First-principles data

When triclinic In6Te3Se2S [P1] is calculated with r2SCAN (remark: doubtful: it includes the strain energy of another functional's geometry), the enthalpy of mixing ΔH_mix from the Cm end members In2TeSe and In2TeS is -0.316 meV atom⁻¹.